Calculated properties

[r2SCAN] ErTiGe (space group P4/nmm): intraband plasma frequency = 2.84 eV, rms Fermi velocity ⟨v_F²⟩^(1/2) = 4.07 ×10⁵ m/s, interconnect figure of merit ρλ = 25.9 ×10⁻¹⁶ Ω m², ω_p,min = 1.61 eV, ħω_p (max) = 3.29 eV, ρλ product along the best axis = 19.6 ×10⁻¹⁶ Ω m²
[r2SCAN] orthorhombic TaNb6Zn (space group Amm2): intraband plasma frequency = 5.25 eV, rms Fermi velocity ⟨v_F²⟩^(1/2) = 4.07 ×10⁵ m/s, interconnect figure of merit ρλ = 8.31 ×10⁻¹⁶ Ω m², ω_p,min = 4.79 eV, ħω_p (max) = 6.05 eV, ρλ product along the best axis = 5.91 ×10⁻¹⁶ Ω m²
[r2SCAN] rhombohedral Ca4MgNb3N8 (space group R-3m): intraband plasma frequency = 3.17 eV, rms Fermi velocity ⟨v_F²⟩^(1/2) = 5.62 ×10⁵ m/s, interconnect figure of merit ρλ = 27.5 ×10⁻¹⁶ Ω m², ω_p,min = 2.94 eV, ħω_p (max) = 3.28 eV, ρλ product along the best axis = 26.2 ×10⁻¹⁶ Ω m²
[r2SCAN] hexagonal TmRu3B2 (space group P6/mmm): intraband plasma frequency = 4.48 eV, rms Fermi velocity ⟨v_F²⟩^(1/2) = 4.13 ×10⁵ m/s, interconnect figure of merit ρλ = 11.3 ×10⁻¹⁶ Ω m², ω_p,min = 3.87 eV, ħω_p (max) = 5.50 eV, ρλ product along the best axis = 8.64 ×10⁻¹⁶ Ω m²
[r2SCAN] tetragonal La2Au4GaAl3 (space group P-4m2): intraband plasma frequency = 4.80 eV, rms Fermi velocity ⟨v_F²⟩^(1/2) = 5.82 ×10⁵ m/s, interconnect figure of merit ρλ = 13.3 ×10⁻¹⁶ Ω m², ω_p,min = 3.33 eV, ħω_p (max) = 5.39 eV, ρλ product along the best axis = 10.9 ×10⁻¹⁶ Ω m²
[r²SCAN+rVV10] tetragonal La5Sb2AsN (space group P4/mmm): intraband plasma frequency = 2.90 eV, rms Fermi velocity ⟨v_F²⟩^(1/2) = 3.76 ×10⁵ m/s, interconnect figure of merit ρλ = 23.6 ×10⁻¹⁶ Ω m², ω_p,min = 1.54 eV, ħω_p (max) = 3.38 eV, ρλ product along the best axis = 17.9 ×10⁻¹⁶ Ω m²
[r2SCAN] Ti3Ta2Nb7 (space group Immm): intraband plasma frequency = 5.66 eV, rms Fermi velocity ⟨v_F²⟩^(1/2) = 3.87 ×10⁵ m/s, interconnect figure of merit ρλ = 6.41 ×10⁻¹⁶ Ω m², ω_p,min = 4.64 eV, ħω_p (max) = 6.96 eV, ρλ product along the best axis = 4.12 ×10⁻¹⁶ Ω m²
[r2SCAN] Sr2Pt4GaSb3 (space group P-4m2): intraband plasma frequency = 4.58 eV, rms Fermi velocity ⟨v_F²⟩^(1/2) = 5.98 ×10⁵ m/s, interconnect figure of merit ρλ = 15.2 ×10⁻¹⁶ Ω m², ω_p,min = 3.62 eV, ħω_p (max) = 4.99 eV, ρλ product along the best axis = 12.5 ×10⁻¹⁶ Ω m²
[r²SCAN+rVV10] monoclinic Rb2PaNpTe4 (space group P2/m): intraband plasma frequency = 0.83 eV, rms Fermi velocity ⟨v_F²⟩^(1/2) = 1.97 ×10⁵ m/s, interconnect figure of merit ρλ = 153 ×10⁻¹⁶ Ω m², ω_p,min = 0.54 eV, ħω_p (max) = 1.08 eV, ρλ product along the best axis = 100 ×10⁻¹⁶ Ω m²
[r2SCAN] tetragonal Sr2Ag3Zn4Al (space group P-4m2): intraband plasma frequency = 4.92 eV, rms Fermi velocity ⟨v_F²⟩^(1/2) = 6.11 ×10⁵ m/s, interconnect figure of merit ρλ = 13.9 ×10⁻¹⁶ Ω m², ω_p,min = 3.94 eV, ħω_p (max) = 5.35 eV, ρλ product along the best axis = 11.6 ×10⁻¹⁶ Ω m²
[r2SCAN] rhombohedral CaRh6Se8 (space group R-3): intraband plasma frequency = 1.73 eV, rms Fermi velocity ⟨v_F²⟩^(1/2) = 2.08 ×10⁵ m/s, interconnect figure of merit ρλ = 36.4 ×10⁻¹⁶ Ω m², ω_p,min = 1.52 eV, ħω_p (max) = 1.83 eV, ρλ product along the best axis = 34.0 ×10⁻¹⁶ Ω m²
[r2SCAN] hexagonal Ba5ZnAl5 (space group P-6m2): intraband plasma frequency = 1.36 eV, rms Fermi velocity ⟨v_F²⟩^(1/2) = 2.12 ×10⁵ m/s, interconnect figure of merit ρλ = 62.6 ×10⁻¹⁶ Ω m², ω_p,min = 1.00 eV, ħω_p (max) = 1.51 eV, ρλ product along the best axis = 54.3 ×10⁻¹⁶ Ω m²
[r2SCAN] hexagonal Zr3Rh2IrZn3 (space group P-62m): intraband plasma frequency = 3.35 eV, rms Fermi velocity ⟨v_F²⟩^(1/2) = 3.29 ×10⁵ m/s, interconnect figure of merit ρλ = 15.3 ×10⁻¹⁶ Ω m², ω_p,min = 2.72 eV, ħω_p (max) = 4.33 eV, ρλ product along the best axis = 9.80 ×10⁻¹⁶ Ω m²
[r2SCAN] NbCuSi (space group I4/mmm): intraband plasma frequency = 3.01 eV, rms Fermi velocity ⟨v_F²⟩^(1/2) = 4.98 ×10⁵ m/s, interconnect figure of merit ρλ = 28.5 ×10⁻¹⁶ Ω m², ω_p,min = 2.95 eV, ħω_p (max) = 3.04 eV, ρλ product along the best axis = 26.8 ×10⁻¹⁶ Ω m²
[r2SCAN] Cs3Au3Ga (space group C2/m): intraband plasma frequency = 1.86 eV, rms Fermi velocity ⟨v_F²⟩^(1/2) = 3.50 ×10⁵ m/s, interconnect figure of merit ρλ = 56.6 ×10⁻¹⁶ Ω m², ω_p,min = 1.06 eV, ħω_p (max) = 2.57 eV, ρλ product along the best axis = 30.4 ×10⁻¹⁶ Ω m²
[r²SCAN+rVV10] tetragonal Ba4BiSe2 (space group I4_1/amd): intraband plasma frequency = 1.11 eV, rms Fermi velocity ⟨v_F²⟩^(1/2) = 2.20 ×10⁵ m/s, interconnect figure of merit ρλ = 104 ×10⁻¹⁶ Ω m², ω_p,min = 1.10 eV, ħω_p (max) = 1.12 eV, ρλ product along the best axis = 100 ×10⁻¹⁶ Ω m²
[r2SCAN] BaPdGa3 (space group I4mm): intraband plasma frequency = 5.26 eV, rms Fermi velocity ⟨v_F²⟩^(1/2) = 7.39 ×10⁵ m/s, interconnect figure of merit ρλ = 13.5 ×10⁻¹⁶ Ω m², ω_p,min = 4.30 eV, ħω_p (max) = 5.67 eV, ρλ product along the best axis = 11.4 ×10⁻¹⁶ Ω m²
[r2SCAN] monoclinic Ca2AlRhO6 (space group C2/m): intraband plasma frequency = 1.99 eV, rms Fermi velocity ⟨v_F²⟩^(1/2) = 2.21 ×10⁵ m/s, interconnect figure of merit ρλ = 29.6 ×10⁻¹⁶ Ω m², ω_p,min = 1.78 eV, ħω_p (max) = 2.16 eV, ρλ product along the best axis = 26.5 ×10⁻¹⁶ Ω m²
[r2SCAN] PtAgZn2 (space group P4/mmm): intraband plasma frequency = 7.37 eV, rms Fermi velocity ⟨v_F²⟩^(1/2) = 12.5 ×10⁵ m/s, interconnect figure of merit ρλ = 11.9 ×10⁻¹⁶ Ω m², ω_p,min = 6.65 eV, ħω_p (max) = 8.63 eV, ρλ product along the best axis = 9.29 ×10⁻¹⁶ Ω m²
[r2SCAN] LaRu2Ga5 (space group Immm): intraband plasma frequency = 3.91 eV, rms Fermi velocity ⟨v_F²⟩^(1/2) = 4.91 ×10⁵ m/s, interconnect figure of merit ρλ = 16.9 ×10⁻¹⁶ Ω m², ω_p,min = 2.89 eV, ħω_p (max) = 4.98 eV, ρλ product along the best axis = 11.0 ×10⁻¹⁶ Ω m²
[r2SCAN] orthorhombic Zr4IrN2 (space group Cmcm): intraband plasma frequency = 3.39 eV, rms Fermi velocity ⟨v_F²⟩^(1/2) = 4.05 ×10⁵ m/s, interconnect figure of merit ρλ = 19.0 ×10⁻¹⁶ Ω m², ω_p,min = 2.03 eV, ħω_p (max) = 4.31 eV, ρλ product along the best axis = 12.0 ×10⁻¹⁶ Ω m²
[r2SCAN] LuNiGa2 (space group Cmcm): intraband plasma frequency = 4.23 eV, rms Fermi velocity ⟨v_F²⟩^(1/2) = 5.69 ×10⁵ m/s, interconnect figure of merit ρλ = 16.5 ×10⁻¹⁶ Ω m², ω_p,min = 3.45 eV, ħω_p (max) = 5.06 eV, ρλ product along the best axis = 11.6 ×10⁻¹⁶ Ω m²
[r2SCAN] hexagonal AcAg2 (space group P6/mmm): intraband plasma frequency = 5.11 eV, rms Fermi velocity ⟨v_F²⟩^(1/2) = 7.19 ×10⁵ m/s, interconnect figure of merit ρλ = 14.0 ×10⁻¹⁶ Ω m², ω_p,min = 3.95 eV, ħω_p (max) = 5.61 eV, ρλ product along the best axis = 11.9 ×10⁻¹⁶ Ω m²
[r2SCAN] tetragonal Sr2Pd3CuSn4 (space group P-4m2): intraband plasma frequency = 4.84 eV, rms Fermi velocity ⟨v_F²⟩^(1/2) = 6.79 ×10⁵ m/s, interconnect figure of merit ρλ = 14.8 ×10⁻¹⁶ Ω m², ω_p,min = 3.40 eV, ħω_p (max) = 5.42 eV, ρλ product along the best axis = 11.6 ×10⁻¹⁶ Ω m²
[r2SCAN] orthorhombic Y3RuIr2In2Sn (space group Amm2): intraband plasma frequency = 2.72 eV, rms Fermi velocity ⟨v_F²⟩^(1/2) = 2.97 ×10⁵ m/s, interconnect figure of merit ρλ = 21.3 ×10⁻¹⁶ Ω m², ω_p,min = 2.28 eV, ħω_p (max) = 3.28 eV, ρλ product along the best axis = 14.0 ×10⁻¹⁶ Ω m²
[r2SCAN] tetragonal LaFeNiSi2 (space group I-4m2): intraband plasma frequency = 2.46 eV, rms Fermi velocity ⟨v_F²⟩^(1/2) = 2.25 ×10⁵ m/s, interconnect figure of merit ρλ = 19.5 ×10⁻¹⁶ Ω m², ω_p,min = 2.24 eV, ħω_p (max) = 2.56 eV, ρλ product along the best axis = 18.0 ×10⁻¹⁶ Ω m²
[r2SCAN] orthorhombic CoPt3Cu2 (space group Cmmm): intraband plasma frequency = 4.02 eV, rms Fermi velocity ⟨v_F²⟩^(1/2) = 4.39 ×10⁵ m/s, interconnect figure of merit ρλ = 14.7 ×10⁻¹⁶ Ω m², ω_p,min = 3.44 eV, ħω_p (max) = 4.45 eV, ρλ product along the best axis = 11.8 ×10⁻¹⁶ Ω m²
[r2SCAN] Sc2MgHfAs4 (space group P2/m): intraband plasma frequency = 2.13 eV, rms Fermi velocity ⟨v_F²⟩^(1/2) = 5.61 ×10⁵ m/s, interconnect figure of merit ρλ = 62.3 ×10⁻¹⁶ Ω m², ω_p,min = 2.07 eV, ħω_p (max) = 2.19 eV, ρλ product along the best axis = 59.3 ×10⁻¹⁶ Ω m²
[r2SCAN] orthorhombic PtZnSn (space group Pnma): intraband plasma frequency = 6.35 eV, rms Fermi velocity ⟨v_F²⟩^(1/2) = 9.17 ×10⁵ m/s, interconnect figure of merit ρλ = 11.8 ×10⁻¹⁶ Ω m², ω_p,min = 6.01 eV, ħω_p (max) = 6.93 eV, ρλ product along the best axis = 10.2 ×10⁻¹⁶ Ω m²
[r2SCAN] Sr2Rh3Ge5 (space group Ibam): intraband plasma frequency = 2.50 eV, rms Fermi velocity ⟨v_F²⟩^(1/2) = 3.28 ×10⁵ m/s, interconnect figure of merit ρλ = 28.4 ×10⁻¹⁶ Ω m², ω_p,min = 2.31 eV, ħω_p (max) = 2.79 eV, ρλ product along the best axis = 22.8 ×10⁻¹⁶ Ω m²
[r2SCAN] trigonal Mg3RhPt2 (space group P-3m1): intraband plasma frequency = 5.47 eV, rms Fermi velocity ⟨v_F²⟩^(1/2) = 10.2 ×10⁵ m/s, interconnect figure of merit ρλ = 17.7 ×10⁻¹⁶ Ω m², ω_p,min = 5.22 eV, ħω_p (max) = 5.59 eV, ρλ product along the best axis = 16.9 ×10⁻¹⁶ Ω m²
[r2SCAN] monoclinic Cr3PdP4 (space group Pm): intraband plasma frequency = 2.63 eV, rms Fermi velocity ⟨v_F²⟩^(1/2) = 2.55 ×10⁵ m/s, interconnect figure of merit ρλ = 20.1 ×10⁻¹⁶ Ω m², ω_p,min = 2.24 eV, ħω_p (max) = 2.88 eV, ρλ product along the best axis = 15.8 ×10⁻¹⁶ Ω m²